Calculated properties

compound  space group  system  theory  remark  result
MgZnO2  Pmc21  P on Mg's site, an ordered alloy, in the growth that favours it most, with chemical potentials relative to the elements of -1.41 eV for P and -2.66 eV for Mg  r²SCAN with HSE06 band edges  the host itself is unstable; the chemical potentials are unsure; an unsure finite-size correction; not checked against measurements  formation energy (charge +3, Fermi level at VBM) -6.12 eV; formation energy (charge +2, Fermi level at VBM) -2.90 eV; formation energy (E$_F$ = E$_g$/2) -0.32 eV
WO$_3$  P2$_1$/c  nitrogen interstitial, optimal growth conditions for doping, N at -1.03 eV on a chemical-potential scale where the pure element is 0  r²SCAN with HSE06 band edges  a lower state may be missing; an unsure finite-size correction; not checked against measurements  formation energy (charge +5, Fermi level at VBM) -4.58 eV